Simulation summary

With DFT-PBE, we obtain for O3SeSr4 in Pm-3m, No. 221 an enthalpy of formation of -2.25 eV per atom.
Calculations on RbLiS in P4/nmm with DFT-PBEsol yield an enthalpy of formation of -1.23 eV per atom.